crystal  space group  case  functional  remark  result
lone Zn adatom at a square-microfaceted A step on Au(111)  -  -  transition-state theory on RPBE with r²SCAN+rVV10's prefactor  the same calculation in r2SCAN+rVV10 missed its lab check on barriers  rate constant k(25 °C) per path for descent of the step by hopping 8.5e+10 s⁻¹
ZrC  #225  Ni replacing C  RPBE on r²SCAN geometries  not checked against measurements  heat of solution of nickel (references: bulk Ni, diamond-phase carbon) 2.90 eV
Ru2Al3  #139  Os2Al3-type phase, under pure shear stress on (010) along [100]  DFT (r2SCAN)  -  true shear stress at a shear strain of 1.4% 1.93 GPa; true shear stress at a shear strain of 3.5% 4.81 GPa; true shear stress at a shear strain of 7% 9.45 GPa; true shear stress at a shear strain of 10.5% 13.6 GPa; true shear stress at a shear strain of 14% 17.2 GPa; true shear stress at a shear strain of 17.5% 20.2 GPa
beta-Ga2O3  #12  As replacing Ga, Ga site surrounded by 6 O atoms averaging 2.00 Å away, m_tot(q = +1) = 1 μB, m_tot(q = 0) = 0 μB, q = +1 not in its ground-state configuration  HSE06 + one-dimensional multiphonon theory  one charge is never the lowest (negative U); the host also self-traps holes; depends on where the coupling is taken; such values missed their lab check badly, and real capture can be far faster  hole capture cross-section σp at 300 K via direct multiphonon emission, defect charge q = 0 before capture 6.5e-22 cm²; hole capture cross-section σp at 150 K via direct multiphonon emission, defect charge q = 0 before capture 1.5e-22 cm²; hole capture cross-section σp at 450 K via direct multiphonon emission, defect charge q = 0 before capture 3.3e-21 cm²; Cp (300 K, direct multiphonon capture, defect charge q = 0 before capture) 3.9e-15 cm³/s; Ea of the hole-capture cross-section σp(T) around 300 K (initial charge state q = 0) 0.09 eV
Ge dangling bond backed by two Si and one Ge near the interface of SiO2 on relaxed Si0.25Ge0.75(001)  -  1.4 Å into the Si0.25Ge0.75 from interface 1, total charge 0, reaction: Ge-H → bare Ge + H in a nearby bond  HISS + transition-state theory with a kT/h prefactor  one path at one site in one model; more than one step, with one saddle converged; the same calculation in HSE06 missed its lab check  order of magnitude, log10(k/s⁻¹), of the forward rate with zero-point vibrational energy correction at 125 °C -17.9; order of magnitude, log10(k/s⁻¹), of the forward rate with zero-point vibrational energy correction at 400 °C -5.1; zero-point-corrected log10 of the reverse reaction rate in s⁻¹ at 125 °C 3.8; zero-point-corrected log10 of the reverse reaction rate in s⁻¹ at 400 °C 7.8
the reaction MoO2Cl2* → MoOCl2* + O* on Si-terminated tetragonal MoSi2(112) precovered with 8.1 Cl per nm²  -  1.24 nm² cell  optB88-vdW//rev-vdW-DF2  the same calculation in rev-vdW-DF2 missed its lab check on clean surfaces' barriers; the layer has a lower arrangement that the search missed; the surface itself rearranges; the layer rearranges into a higher form than its reference, and a lower one may exist; may include a further rebuilding of the surface; any barrier to entering the layer is left out  ETS − E(gas-phase reactant) -0.74 eV
amorphous In-Ga-Zn-O (In:Ga:Zn = 5:1:6)  -  Ga atom (bonded to 4 O; 3.83 Å from the defect) at an O vacancy holding one H (charge +1; as H on metal; the missing O was bonded to 2 In and 2 Zn; nearest metals Zn at 2.0 Å, In at 2.1 Å, In at 2.1 Å, Ga at 3.7 Å and Ga at 3.7 Å)  HSE06 on r²SCAN geometries  such values missed their lab check; a learned potential made the glass; includes a lasting rearrangement of the glass  ⁷¹Ga NMR quadrupolar coupling parameter C_Q 12.5 MHz
protolysis of Pt(MeCp)Me3 with CH3CH2OH in the gas phase, yielding Pt(CH3CH2O)(CH3)3 + MeCpH  -  MeCpH: 1-methylcyclopentadiene  transition-state theory with Eckart tunneling on PW6B95-D3(BJ)//ωB97X-D3(BJ)  the same calculation in ωB97M-V missed its lab check on rates  log₁₀[k∞(100 °C)/(cm³ molec⁻¹ s⁻¹)] -29.0; log₁₀[k∞(200 °C)/(cm³ molec⁻¹ s⁻¹)] -25.9; log₁₀[k∞(300 °C)/(cm³ molec⁻¹ s⁻¹)] -24.1; log₁₀[k∞(400 °C)/(cm³ molec⁻¹ s⁻¹)] -22.8